First-principles data

DD-PBE0 run on Ba3Sr2Nb4O15 (P3m1) finished: calculated direct band gap = 4.530 eV